Computed values

| Compound | Method | Remark | Calculated band gap E_g excluding band-tail states [eV] |
|---|---|---|---|
| amorphous Ge19Se81 | HSE06 hybrid DFT | a learned potential made the glass | 2.35 |
| amorphous As18Se82 | HSE06 hybrid DFT | a learned potential made the glass | 2.20 |
| amorphous Ge10Sb10Se73Si7 | r²SCAN+D3 | a learned potential made the glass | 1.66 |
| amorphous Ge24Se56.2Te19.8 | HSE06 hybrid DFT | a learned potential made the glass | 1.94 |
| amorphous As16Ge18Se9.2Si15Te41.8 | HSE06 hybrid DFT | a learned potential made the glass | 1.57 |
| amorphous Ge32S16.3Te51.7 | HSE06 hybrid DFT | a learned potential made the glass | 1.54 |
| amorphous Ge19S43Sb24Si14 | HSE06 hybrid DFT | a learned potential made the glass | 2.03 |
| amorphous As15Ge18Se22.1Te44.9 | HSE06 hybrid DFT | a learned potential made the glass | 1.52 |